Simulation summary

Task: estimate the GGA-PBEsol result for CrIr3 in No. 221 ((110) in-plane biaxial strain of +1.5%, no out-of-plane cell relaxation).
Answer: computed energy gap 0.00 eV

Q: What does rVV10 give for HfSHBr in No. 160?
A: The computed energy gap is 2.15 eV.

Task: estimate the B3PW91 result for Ba2SSe in P4/mmm.
Answer: computed direct gap Eg,dir 3.375 eV

Q: What does optPBE-vdW give for Ti5MoAl2C4 in No. 164?
A: The formation enthalpy is -0.74 eV per atom.

Q: What does PBEsol on HSE06 bands + SOC give for Li3As in No. 223?
A: The μn (directional avg., T = 300 K) is 134.2 cm² V⁻¹ s⁻¹ and the μh (300 K, directional average) is 109.9 cm² V⁻¹ s⁻¹.

Task: estimate the r2SCAN+D3(BJ) result for CaTiF6 in No. 225.
Answer: low-frequency dielectric constant 5.8

Q: What does HSE06 hybrid DFT give for LaGaZn in No. 12?
A: The D(E) averaged from about 0.2 eV below to about 0.2 eV above EF is 0.356 states/eV per atom.

Task: estimate the r2SCAN meta-GGA result for KCd2InSe4 in No. 121 (biaxial ε∥ = +3%, (001) plane).
Answer: energy relative to the unstrained structure 2.669 meV/atom and average in-plane stress (σxx + σyy)/2 (tensile > 0) 0.587 GPa

Q: What does HSE03+SOC give for SrPdP in No. 194 (remark: without LO-TO splitting)?
A: The maximum zone-center phonon frequency (no LO-TO splitting) is 305 1/cm.

Task: estimate the MS0 result for CaZnAgGa in No. 216.
Answer: mean atomic volume 19.4 Å3/atom

Task: estimate the GGA-PBEsol result for Co2Fe in No. 15 (-1.2% axial strain in the [010] direction).
Answer: D(E) averaged from about 0.2 eV below to about 0.2 eV above EF 1.113 states/eV per atom, spin polarisation near the Fermi level -46.39 %, maximum spin magnetic moment on a single atom 2.503 Bohr magnetons, energy relative to the unstrained structure 0.725 meV/atom and uniaxial stress σ (positive in tension) -1.898 GPa

Task: estimate the DFT-LDA result for NiAsS in No. 31.
Answer: formation enthalpy -0.48 eV per atom

Q: What does HSE06 hybrid DFT give for TlInPbBr2I2 in No. 8?
A: The mean atomic volume is 40.6 Å3/atom.

Task: estimate the r2SCAN meta-GGA result for Rb2CdF6 in No. 225.
Answer: density ρ 4.176 g/cm³, mean NN distance 2.265 Å and cell length a 8.582 Å

Task: estimate the r2SCAN meta-GGA result for Ti3NiN in No. 63.
Answer: mean atomic volume 12.7 Å3/atom

Task: estimate the GGA-PBEsol result for MgHg2ZnSe4 in No. 160 (+0.8% axial strain in the [0001] direction).
Answer: mean atomic volume 26.5 Å3/atom

Q: What does rev-vdW-DF2 give for YZrZn2 in No. 225 (remark: without LO-TO splitting)?
A: The maximum zone-center phonon frequency (no LO-TO splitting) is 188 1/cm.

Q: What does PET-MAD-S 1.6 (machine-learned potential) give for PbSnSSe in R-3m (-3% biaxial strain in the (0001) plane) (remark: without LO-TO splitting)?
A: The maximum zone-center phonon frequency (no LO-TO splitting) is 232 1/cm.

Q: What does DFT-LDA give for In4GaAlP2As4 in No. 1?
A: The electron effective mass m* is 0.04 m_e.

Q: What does r2SCAN meta-GGA give for BeZn3SSe3 in No. 156?
A: The mean atomic volume is 20.6 Å3/atom.

Task: estimate the B1WC result for Li2AgAuHfS4 in I222.
Answer: computed energy gap 2.33 eV

Q: What does DD-PBE0 give for Rb2SeCl4Br2 in No. 139?
A: The computed energy gap is 3.58 eV.

Q: What does DFT-LDA give for CuCdInS3 in No. 8 (remark: doubtful: it includes the strain energy of another functional's geometry)?
A: The formation enthalpy is -0.59 eV per atom.

Task: estimate the DFT-LDA result for NiCu2Al in No. 123.
Answer: computed energy gap 0.00 eV

Q: What does r2SCAN meta-GGA give for SrBaAgBi in No. 216 (remark: doubtful: the gap is so narrow that the bands may be inverted)?
A: The harmonic mean of the directional hole effective masses is 0.184 m_e.

Q: What does r2SCAN+D3(BJ)-ATM give for Li2InGaS3Se in No. 1?
A: The mean electronic dielectric constant ε∞ is 4.792 and the zero-frequency electronic refractive index (directional average) is 2.189.

Task: estimate the PBEsol+DMFT result for TiZn2Ge in No. 123.
Answer: largest long-lived d-shell local moment in the paramagnetic state 0.149 Bohr magnetons, largest instantaneous d-shell magnetic moment 1.698 Bohr magnetons and quasiparticle mass enhancement factor m*/mb 1.157

Task: estimate the HSE06 hybrid DFT result for K2Li2ThS4 in No. 12 (remark: doubtful: it includes the strain energy of another functional's geometry).
Answer: formation enthalpy -1.73 eV per atom

Task: estimate the r2SCAN meta-GGA result for CdTiO3 in No. 161 (at the lattice parameters of MgTiO3).
Answer: lowest q = 0 optical phonon frequency ν_opt (minus sign if imaginary) 103.9 1/cm, mean electronic dielectric constant ε∞ 5.862, zero-frequency electronic refractive index (directional average) 2.421 and double refraction (ne − no) -0.018

Task: estimate the r2SCAN+rVV10 result for Pt2S2ClF3 in No. 1.
Answer: harmonic mean of the directional hole effective masses 2.350 m_e, Hill shear modulus 10.96 GPa, Young's modulus E in the Hill approximation 28.43 GPa and Poisson's ratio (Voigt–Reuss–Hill average) 0.297

Task: estimate the rev-vdW-DF2 result for Cu2TeBr6 in R-3 (+2.4% uniaxial strain along [1-100], other dimensions held).
Answer: energy relative to the unstrained structure 2.003 meV/atom and uniaxial stress σ (positive in tension) 0.866 GPa

Task: estimate the GGA-PBEsol result for CsKAuSb in No. 40 (remark: doubtful).
Answer: low-frequency dielectric constant 13.6